DFT results

formula  system  functional  Bader charge of Cu (ground state) [e]  Bader charge of Cu (with the core hole, counting its charge) [e]
bare Cu(111)  surface Cu atom (bonded to 9 Cu, and to S of the adsorbate; 0.1 Å above the adsorbate-free surface's top heavy atom) beside intact adsorbed BuSH, coverage 1.14 per nm²  r²SCAN on r²SCAN+rVV10 geometries  0.09  0.59